Simulation summary

Q: What does GGA-PBE give for LuAlO3 (lutetium orthoaluminate) [R3m] (biaxially strained by -1% in the (0001) plane)?
A: The out-of-plane strain ε⊥ for the (0001) orientation is 1.008 %.

Q: What does GGA-PBE give for Ru5Co [P-3m1] (biaxially strained by -1.5% in the (0001) plane)?
A: The out-of-plane strain ε⊥ for the (0001) orientation is 0.813 %.

Q: What does GGA-PBE give for Zr2CN [R-3m] (biaxially strained by +0.5% in the (0001) plane)?
A: The out-of-plane strain ε⊥ for the (0001) orientation is -0.298 %.

Q: What does LDA give for SnSi3C2Ge2 [P3m1] (+1% biaxial strain in the (0001) plane)?
A: The out-of-plane strain ε⊥ for the (0001) orientation is -0.350 %.

Q: What does PBE+D3(BJ) give for WMoSe4 [P-6m2] (biaxially strained by -1% in the (0001) plane)?
A: The out-of-plane strain ε⊥ for the (0001) orientation is 0.414 %.

Q: What does GGA-PBE give for SnGe7Si2 [R3m] (biaxially strained by +2.25% in the (0001) plane)?
A: The out-of-plane strain ε⊥ for the (0001) orientation is -0.835 %.

Task: estimate the rev-vdW-DF2 result for WMoSeTe3 [P3m1] (+1.2% biaxial strain in the (0001) plane).
Answer: out-of-plane strain ε⊥ for the (0001) orientation -0.598 %

Q: What does GGA-PBE give for TiSiC2 [P63mc] (-1.5% biaxial strain in the (0001) plane)?
A: The out-of-plane strain ε⊥ for the (0001) orientation is 1.296 %.

Task: estimate the GGA-PBE result for CdZn3S2Se2 [P3m1] (biaxially strained by -2.4% in the (0001) plane).
Answer: out-of-plane strain ε⊥ for the (0001) orientation 1.517 %

Task: estimate the PBE+D3(BJ) result for MoVS3Se [P3m1] (biaxially strained by -3.6% in the (0001) plane).
Answer: out-of-plane strain ε⊥ for the (0001) orientation 1.620 %

Task: estimate the r²SCAN result for In3Al3N5P [P3m1] (+0.75% biaxial strain in the (0001) plane).
Answer: out-of-plane strain ε⊥ for the (0001) orientation -0.457 %

Task: estimate the GGA-PBEsol result for WMo2N3 [P-3m1] (biaxially strained by -0.8% in the (0001) plane).
Answer: out-of-plane strain ε⊥ for the (0001) orientation 0.522 %

Q: What does LDA give for HfTiTaN3 [P-3m1] (biaxially strained by -1.5% in the (0001) plane)?
A: The out-of-plane strain ε⊥ for the (0001) orientation is 1.392 %.

Task: estimate the GGA-PBE result for Al7As4Sb3 [R3m] (+1% biaxial strain in the (0001) plane).
Answer: out-of-plane strain ε⊥ for the (0001) orientation -0.486 %

Task: estimate the GGA-PBEsol result for CdZn2S2Se [P3m1] (+2.4% biaxial strain in the (0001) plane).
Answer: out-of-plane strain ε⊥ for the (0001) orientation -1.635 %

Q: What does r²SCAN give for Ti5Al2C3 [R-3m] (-1.5% biaxial strain in the (0001) plane)?
A: The out-of-plane strain ε⊥ for the (0001) orientation is 0.660 %.